DFT results

Q: What does DFT-PBEsol give for a substitutional Ag impurity at the Cd site in cubic Li₂AuCd in Fm3̄m (substituted fraction x = 1/8)?
A: The DOS near E_F (about ±0.4 eV) is 0.285 states/eV per atom.